{"compound": "V6SnGe", "space_group": "Pm-3", "system": "Sb substituting for Sn, 1 in 4", "method": "LDA", "remark": "doubtful: it includes the strain energy of another functional's geometry", "substitution energy [eV]": -0.6}
{"compound": "α2-Ti3Al", "system": "W(Al), substituted fraction x = 1/6", "method": "GGA-PBEsol", "substitution energy [eV]": 2.0}
{"compound": "Ta2W2S7Te", "space_group": "P3m1", "system": "Al(W) (next to 3 S and 3 Te), substituted fraction x = 1/8", "method": "PET-OMat-S (machine-learned potential)", "remark": "doubtful: it includes the strain energy of another functional's geometry", "substitution energy [eV]": 1.6}
{"compound": "gamma-Nb5Si3", "system": "Sb(Si), substituted fraction x = 1/12", "method": "r2SCAN+SOC", "substitution energy [eV]": 1.4}
{"compound": "Ti2NbMo3", "space_group": "C2", "system": "Hf(Mo) (next to 6 Mo, 4 Nb and 4 Ti), substituted fraction x = 1/12", "method": "HSE06", "substitution energy [eV]": 0.9}
{"compound": "anti-CdI2-type Ti2O", "system": "W(Ti), substituted fraction x = 1/18", "method": "TM", "remark": "doubtful: it includes the strain energy of another functional's geometry", "substitution energy [eV]": 2.5}
{"compound": "Ag2GaSnSe4", "space_group": "I-4", "system": "Li substituting for Ag (site 1 of 2), 1 in 10", "method": "HSE06", "substitution energy [eV]": -1.9}
{"compound": "Ba3SrNb2O9", "space_group": "P-3m1", "system": "Sc(Ba) (12-fold site), substituted fraction x = 1/9", "method": "LDA", "remark": "doubtful: it includes the strain energy of another functional's geometry", "substitution energy [eV]": 1.9}
{"compound": "double perovskite MgLa2GeO6", "system": "Ir(Mg), substituted fraction x = 1/4", "method": "MACE-MPA-0 (machine-learned potential)", "substitution energy [eV]": 6.4}
{"compound": "LiAlPb2O6", "space_group": "R3", "system": "Hg(Li), substituted fraction x = 1/4", "method": "HSE06", "remark": "doubtful: it includes the strain energy of another functional's geometry", "substitution energy [eV]": 4.2}
{"compound": "SrTa4O11", "space_group": "P6_322", "system": "C(O) (site 3 of 3), substituted fraction x = 1/22", "method": "HSE06", "substitution energy [eV]": 8.6}
{"compound": "TiSi2", "space_group": "C2/c", "system": "Ta substituting for Ti, 1 in 10", "method": "vdW-DF-cx", "remark": "doubtful: it includes the strain energy of another functional's geometry", "substitution energy [eV]": 0.8}
{"compound": "Sr2GeSe4", "space_group": "Ama2", "system": "Cl substituting for Se (3-fold site), 1 in 16", "method": "vdW-DF2", "remark": "doubtful: it includes the strain energy of another functional's geometry", "substitution energy [eV]": -1.0}
{"compound": "ZrSn3S4Se4", "space_group": "Cm", "system": "Al substituting for Sn (next to 2 S and 4 Se), 1 in 6", "method": "LDA", "remark": "doubtful: it includes the strain energy of another functional's geometry", "substitution energy [eV]": -0.8}
{"compound": "TiGe3O8", "space_group": "Pmmm", "system": "Ga substituting for Ge (site 2 of 3), 1 in 9", "method": "optPBE-vdW", "remark": "doubtful: it includes the strain energy of another functional's geometry", "substitution energy [eV]": 0.9}
{"compound": "Sr2Pt3Sn", "space_group": "R-3m", "system": "Ba(Sr), substituted fraction x = 1/8", "method": "GGA-PBEsol", "substitution energy [eV]": 0.3}
{"compound": "PtInF6", "space_group": "C2/m", "system": "Sn(In), substituted fraction x = 1/4", "method": "SG4", "remark": "doubtful: it includes the strain energy of another functional's geometry", "substitution energy [eV]": 0.1}
{"compound": "Sr3SiO5", "space_group": "P4/ncc", "system": "Bi substituting for Sr (6-fold site), 1 in 12", "method": "LDA", "remark": "doubtful: it includes the strain energy of another functional's geometry", "substitution energy [eV]": 5.9}
{"compound": "CaAgRhH6", "space_group": "F-43m", "system": "Ir(Rh), substituted fraction x = 1/4", "method": "WC", "remark": "doubtful: it includes the strain energy of another functional's geometry", "substitution energy [eV]": -0.4}
{"compound": "LaAgMo2O8", "space_group": "I-4", "system": "Zn(Ag), substituted fraction x = 1/4", "method": "HSE06", "remark": "doubtful: it includes the strain energy of another functional's geometry", "substitution energy [eV]": 0.4}
{"compound": "zinc-blende GaAs", "space_group": "F-43m", "system": "W substituting for Ga, 1 in 16", "method": "WC", "remark": "doubtful: it includes the strain energy of another functional's geometry", "substitution energy [eV]": 3.5}
{"compound": "ZrSiP2", "space_group": "P1", "system": "Te substituting for P (next to 1 Si), 1 in 14", "method": "BEEF-vdW", "remark": "doubtful: it includes the strain energy of another functional's geometry", "substitution energy [eV]": 1.8}
{"compound": "In5Al2As7", "space_group": "I-4m2", "system": "Pb(In) (site 1 of 3), substituted fraction x = 1/10", "method": "LDA", "remark": "doubtful: it includes the strain energy of another functional's geometry", "substitution energy [eV]": 1.1}
{"compound": "Heusler FeCo2Ge", "system": "As(Fe), substituted fraction x = 1/8", "method": "GGA-PBEsol", "substitution energy [eV]": 1.1}
{"compound": "La2YNi", "space_group": "P4mm", "system": "Fe(Ni), substituted fraction x = 1/8", "method": "BEEF-vdW", "remark": "doubtful: it includes the strain energy of another functional's geometry", "substitution energy [eV]": 1.2}
{"compound": "ZrIrSn", "space_group": "P-62c", "system": "In(Sn), substituted fraction x = 1/12", "method": "r2SCAN+SOC", "remark": "doubtful: it includes the strain energy of another functional's geometry", "substitution energy [eV]": 0.2}
{"compound": "GaAl5", "space_group": "P-6m2", "system": "Cu(Ga), substituted fraction x = 1/4", "method": "r2SCAN+D3(BJ)", "substitution energy [eV]": -0.1}
{"compound": "Cs2NaYbCl6", "space_group": "Fm-3m", "system": "Sr substituting for Na, 1 in 4", "method": "MACE-MPA-0 (machine-learned potential)", "substitution energy [eV]": -5.1}
{"compound": "PtCoO2", "space_group": "R-3m", "system": "W(Pt), substituted fraction x = 1/7", "method": "GGA-PBEsol", "remark": "doubtful", "substitution energy [eV]": 0.0}
{"compound": "C15 TiCo2", "space_group": "Fd-3m", "system": "Ag(Co), substituted fraction x = 1/16", "method": "r2SCAN+rVV10", "substitution energy [eV]": 1.9}
{"compound": "BaFe2Al9", "space_group": "P6/mmm", "system": "Mn substituting for Fe, 1 in 4", "method": "MACE-MPA-0 (machine-learned potential)", "substitution energy [eV]": 0.5}
{"compound": "NbRu2Al", "space_group": "Fm-3m", "system": "Zn(Ru), substituted fraction x = 1/16", "method": "PET-OMat-S (machine-learned potential)", "substitution energy [eV]": 1.7}